Computed values

Task: estimate the r2SCAN+rVV10 result for a vacuum-separated HfO$_2$ (011) slab containing 8 cation planes and constructed from the non-centrosymmetric orthorhombic structure (space group Pca2_1) (c as the polar axis, negative surface decorated with H⁺ and positive surface with OH⁻, 1 of each per 1×2 cell of area 74 Å²) (remark: not checked against measurements).
Answer: change from the bulk in the spacing between cation layers 1 and 2 (counted from the polarization's positive face) -27.1 %, change from the bulk in the spacing between cation layers 2 and 3 (counted from the polarization's positive face) 19.1 %, change from the bulk in the spacing between cation layers 3 and 4 (counted from the polarization's positive face) -7.7 %, change from the bulk in the spacing between cation layers 4 and 5 (counted from the polarization's positive face) 5.2 %, change from the bulk in the spacing between cation layers 5 and 6 (counted from the polarization's positive face) -1.3 % and change from the bulk in the spacing between cation layers 6 and 7 (counted from the polarization's positive face) 8.9 %

Task: estimate the TASK result for N_O + F near the interface of amorphous Al$_2$O$_3$ on amorphous InGaZnO$_4$ (0.2 Å into the a-InGaZnO$_4$ from interface 1) (remark: one site in one model; one charge is only metastable; includes a wider rearrangement of the stack; an unsure charge correction; its depth differs with its charge; the same calculation in HSE06 missed its lab check).
Answer: transition level above valence band of amorphous InGaZnO4 (+5/+4) -1.65 eV

Task: estimate the r2SCAN ΔSCF on r2SCAN+rVV10 geometries result for a C atom (in C10H10Ni; bonded to H, 2 C and Ni; one of 8 alike) of reacted NiCp2 (inserted into a surface Si-Si bond) on Si(100)-(2×1), with one OH and one H on each dimer, and every OH on the same side of the row (coverage 0.85 per nm²) (remark: its lab check passed, but had no case like this; the surface is metastable, as it has a lower form; other products may be lower).
Answer: core-level C 1s binding energy (from the vacuum level of the adsorbate-free surface, calibrated to one measured line) 289.12 eV

Q: What does r2SCAN with a full core hole give for an O atom (neighbours Ga at 1.94 Å (which has 5 O), In at 2.05 Å (6 O), In at 2.09 Å (6 O)) in amorphous In-Ga oxide (In:Ga = 3:1) (defect-free, quenched sample 7, 1 eV broadening, energy scale calibrated to ZnO's measured peak) (remark: not checked against measurements; a learned potential made the glass)?
A: The peak cross-section of the O K-edge absorption (1st of 3 peaks) is 0.91 Mb, the peak cross-section of the O K-edge absorption (2nd of 3 peaks) is 0.63 Mb and the peak cross-section of the O K-edge absorption (3rd of 3 peaks) is 1.01 Mb.

Task: estimate the HSE06 result for near-interface V_Al, SiO$_2$ on the polar faces of Al$_{0.25}$Ga$_{0.75}$N (0.6 Å into the Al0.25Ga0.75N from interface 1, the metal face, (0001), of Al0.25Ga0.75N against SiO2, at a site bonded to 3 N + 1 O) (remark: one site in one model).
Answer: net spin moment (charge state +2) 1 μB, shortest distance across the vacancy, N-N (charge state +2) 1.16 Å and largest Hirshfeld spin of one atom, on N (charge state +2) 0.47 μB

Task: estimate the rev-vdW-DF2 result for HCO on Cl-precovered Mo(321) (7.2 Cl/nm²) (surface cell area 1.11 nm²) (remark: this method missed its lab check on clean surfaces).
Answer: formation energy (against CH4(g), H2O(g) and H2(g)) 0.78 eV and change in adsorption energy from the clean surface (positive if weaker) 0.60 eV

Q: What does HSE06 on r2SCAN geometries give for an In atom (bonded to 6 O at 2.09 to 2.40 Å) in amorphous InGaZnO_x (In/Ga/Zn molar ratio 5/1/6) (pristine structure from quench run 6) (remark: such values missed their lab check, which had only other elements; a learned potential made the glass)?
A: The quadrupole coupling C_Q of ¹¹⁵In is -166 MHz.

Q: What does optB88-vdW//rev-vdW-DF2 give for the reaction CCCHCC* → CCHCC* + C* on Al/Cu-terminated θ-CuAl$_2$(101) (remark: not checked against measurements; the surface itself rearranges)?
A: The reaction energy (each species adsorbed separately) is 0.75 eV.

Task: estimate the r²SCAN result for interstitial O near the interfaces of the HfO$_2$/SiO$_2$ stack on Si(001) (2.7 Å into the amorphous SiO2 from interface 2, the first interface of SiO2 with HfO2, bonded to 2 Si at charge -1, bonded to 2 Si at charge -2) (remark: one site in one model; shallow levels aren't counted; its rebonding leaves an atom further out short of a bond).
Answer: stable charge with the Fermi level at the VBM of Si -1 e and stable charge with the Fermi level at the CBM of Si -2 e

Q: What does ωB97X-D3(BJ) give for InH$_2$F + H$_2$ → InH$_3$ + HF (gas-phase protonolysis)?
A: The In-F distance (reacting bond in the first reactant) is 1.96 Å, the In-F Mayer bond order (reacting bond in the first reactant) is 0.80, the Hirshfeld charge on the In in the first reactant is 0.63 e, the H-H distance (reacting bond in the second reactant) is 0.76 Å and the H-H Mayer bond order (reacting bond in the second reactant) is 1.00.

Task: estimate the r2SCAN + T-matrix and Boltzmann transport result for Zn-site Na (Na$_{\mathrm{Zn}}$) in rhombohedral IGZO (R3m) (ordered model, q = -1, n$_{def}$ = 1×10²⁰ cm⁻³, T = 300 K, BTE-RTA without phonon-carrier scattering) (remark: this method missed its lab check on dopants that give free carriers; the defect's scattering is probably a little low; the change in the bonds probably reaches beyond the atoms calculated; the real, disordered material conducts heat much less well).
Answer: phonon mean free path (below which 50% of the heat is carried) 180 nm

Task: estimate the r²SCAN result for wurtzite-type Zn$_{0.67}$Mg$_{0.33}$O containing La at 4.17% of cation sites and charge-balancing cation vacancies at 2.08% of cation sites (zero stress, single Zn$_{29}$Mg$_{16}$La$_2$O$_{48}$ SQS, monodomain state) (remark: the same calculation in r2SCAN+rVV10 missed its lab check).
Answer: piezoelectric constant d33 17.1 pm/V, piezoelectric constant d31 -7.2 pm/V, piezoelectric constant d15 -10.0 pm/V and piezoelectric constant d33,f of a clamped film (along c) 9.27 pm/V